First-principles data

formula  system  method  remark  lower limit of log10 of the uptake rate on Cu(111) over that on TiO2 (150 °C)  lower limit of log10 of the uptake rate on Cu(111) over that on TiO2 (250 °C)  lower limit of log10 of the uptake rate on Cu(111) over that on TiO2 (350 °C)  upper limit of log10 of the uptake rate on Cu(111) over that on TiO2 (150 °C)  upper limit of log10 of the uptake rate on Cu(111) over that on TiO2 (250 °C)  upper limit of log10 of the uptake rate on Cu(111) over that on TiO2 (350 °C)
clean Cu(111) surface versus an a-TiO2 surface with 4.1 OH groups per nm²  initial uptake of HfCl4 after the inhibitor trimethoxy(propyl)silane (100 Pa; a layer with a one-molecule gap in each cell wherever it stays), precursor pressure of 10 Pa  transition-state theory on r2SCAN+rVV10 (no better than guessing on published processes)  this method missed its lab check on sticking probabilities; first steps on ideal surfaces, not a film's selectivity; one patch of a glass that a learned potential made; the limits are for a further step that takes 1 s or no time; this approach missed its lab check on selectivity; uptake on TiO2 may be too high  -3.0  -5.5  -7.2  0.0  0.0  0.0